Simulation summary

| crystal | symmetry | system | theory | remark | result | expt. |
|---|---|---|---|---|---|---|
| Al₄Hf₅ | P6₃/mcm, #193 | - | PET-OMat-S (machine-learned potential) | - | frequency of the lowest Γ-point optical mode (negative values denote imaginary frequencies) 49.06 1/cm | - |
| BiFe2AlO6 | P4/mmm | - | SevenNet-l3i5 (machine-learned potential) | - | frequency of the lowest Γ-point optical mode (negative values denote imaginary frequencies) -302.7 1/cm | - |
| SnHf₄S₇Se₃ | P3m1, #156 | +0.8% uniaxial strain along [11-20] | rev-vdW-DF2 | - | mean atomic volume 23.2 Å³/atom | - |
| CuPdCo₄ | P6̄, #174 | - | LDA | - | total magnetic moment per atom 1.14 μ_B/atom | - |
| anti-CdI2-type tantalum hemicarbide | - | +3.38% shear strain between [1-100] and [0001] | r²SCAN | - | calculated band gap 0.00 eV | unstrained Ta2C (P-3m1): band gap = 0 eV (a metal, no gap) |
| Y2Ni5Si2 | P4/mmm | - | PBEsol | without LO-TO splitting | highest optical phonon frequency at Γ 405 1/cm | - |
| Hf3NbN | Pm-3m | - | r²SCAN | - | mean atomic volume 17.5 Å³/atom | - |
| Mg₂SiGe₂ | R3m, #160 | - | r²SCAN | - | heat of formation 0.32 eV per atom | - |
| Sn₂ZnCdCs₄ | C2/m, #12 | - | optB86b-vdW | - | harmonic mean of the directional hole effective masses 0.586 m₀ | - |
| HfRu4Zn2Ge | P4/mmm | - | HSE06 | - | heat of formation -0.39 eV per atom | - |
| C₂₀H₁₆ | P1̄, #2 | - | HISS | doubtful | harmonic mean of the directional hole effective masses 2.895 m₀ | - |
| Y3ZrRh4 | P4/mmm | +2% biaxial strain in the (001) plane | r²SCAN | - | out-of-plane strain normal to (001) -2.224 % | - |